{"formula": "germanium phosphide", "case": "2D sheet", "xc": "GLLB-SC", "remark": "doubtful", "average electron effective mass [mₑ]": 0.28}
{"formula": "K2NiF6", "sg": "Fm-3m", "xc": "r²SCAN", "average electron effective mass [mₑ]": 3.00}
{"formula": "KLaInTaO6", "sg": "P4mm", "xc": "PBEsol", "remark": "doubtful", "average electron effective mass [mₑ]": 0.44}
{"formula": "CaZnSeTe", "sg": "R3m", "xc": "PBE", "average electron effective mass [mₑ]": 0.28}
{"formula": "In2GaAlO6", "sg": "Cm", "xc": "RPBE", "average electron effective mass [mₑ]": 0.22}
{"formula": "Al2SnWO8", "sg": "Cm", "case": "[100]–[010] shear strain: +1.12%", "xc": "PBE", "remark": "doubtful", "average electron effective mass [mₑ]": 2.17}
{"formula": "La2TaNbO8", "sg": "P2", "xc": "r²SCAN", "average electron effective mass [mₑ]": 2.44}
{"formula": "ordered Ge0.2Si0.8C", "sg": "P3m1", "xc": "PBEsol", "average electron effective mass [mₑ]": 0.36}
{"formula": "thallium(I) iodide", "case": "2D sheet, biaxial strain ε_∥ = +0.5%", "xc": "WC", "average electron effective mass [mₑ]": 0.28}
{"formula": "Ga4SeS3", "case": "sheet, +0.8% uniaxial strain in its plane, at right angles to a shortest lattice vector", "xc": "PBEsol", "average electron effective mass [mₑ]": 0.20}
{"formula": "chalcopyrite zinc silicon phosphide", "xc": "PBE", "average electron effective mass [mₑ]": 0.36, "measured": "electron mass = 0.11 m_e (300 K, Hall effect)"}
{"formula": "Al7As4Sb3", "sg": "R3m", "xc": "PBE", "average electron effective mass [mₑ]": 0.09}
{"formula": "K4ZnP2", "sg": "C2221", "case": "+3% biaxial strain in the (001) plane", "xc": "RPBE", "average electron effective mass [mₑ]": 0.27}
{"formula": "MgAs2O6", "sg": "P42/mnm", "xc": "PBEsol", "average electron effective mass [mₑ]": 0.27}
{"formula": "Cd5Pb3Te8", "sg": "Cm", "xc": "PBE", "average electron effective mass [mₑ]": 0.28}
{"formula": "In5GaSe6", "case": "sheet, +0.75% biaxial strain in its plane", "xc": "r²SCAN", "average electron effective mass [mₑ]": 0.19}
{"formula": "HfSn3S8", "sg": "R-3m", "case": "(0001) biaxial strain, ε_∥ = +1.5%, ε_⊥ = 0", "xc": "PBEsol", "average electron effective mass [mₑ]": 0.45}
{"formula": "SrAl2ZrO6", "sg": "P4/mmm", "xc": "SCAN", "average electron effective mass [mₑ]": 0.64}
{"formula": "Y2CdSe4", "sg": "Fd-3m", "case": "at 2 GPa", "xc": "LDA", "average electron effective mass [mₑ]": 0.13}
{"formula": "Se5Te", "sg": "C2", "xc": "r2SCAN+D3(BJ)", "average electron effective mass [mₑ]": 0.10}
{"formula": "GaAlO3", "sg": "Cm", "case": "+1% (001) biaxial strain", "xc": "PBE+D3(BJ)", "average electron effective mass [mₑ]": 0.31}
{"formula": "InGaSeTe", "sg": "R3m", "xc": "r2SCAN+D3(BJ)", "average electron effective mass [mₑ]": 0.11}
{"formula": "InSc2AlN4", "sg": "P-4m2", "xc": "AM05", "average electron effective mass [mₑ]": 0.31}
{"formula": "LiZnPO4", "sg": "I-4", "case": "-1% uniaxial strain along [001]", "xc": "PBE", "average electron effective mass [mₑ]": 0.54}
{"formula": "Si2GeO6", "sg": "C2", "case": "-1.5% (001) biaxial strain", "xc": "PBE", "average electron effective mass [mₑ]": 0.54}
{"formula": "Zn6S5Se", "sg": "P3m1", "xc": "PBEsol", "average electron effective mass [mₑ]": 0.16}
{"formula": "moschelite (mercurous iodide)", "xc": "BLYP+D3(BJ)", "remark": "doubtful: it relaxed to a cell whose proportions differ from the given one's by over 8%", "average electron effective mass [mₑ]": 0.13}
{"formula": "K2S2O4ClF", "sg": "Pm", "case": "-2% strain applied along the [100] axis", "xc": "r²SCAN", "remark": "doubtful", "average electron effective mass [mₑ]": 0.44}
{"formula": "KHTa2O6", "sg": "R3", "xc": "PBE", "remark": "doubtful", "average electron effective mass [mₑ]": 2.65}
{"formula": "Na2ZrWCl6", "sg": "P-3m1", "xc": "PBE", "average electron effective mass [mₑ]": 0.10}
{"formula": "ordered Ga0.8Al0.2P", "sg": "Cm", "case": "-1% (001) biaxial strain", "xc": "PBEsol", "remark": "doubtful", "average electron effective mass [mₑ]": 0.32}
{"formula": "In3AlGa2Se6", "case": "2D sheet, biaxial strain ε_∥ = +4.8%", "xc": "PW91", "average electron effective mass [mₑ]": 0.18}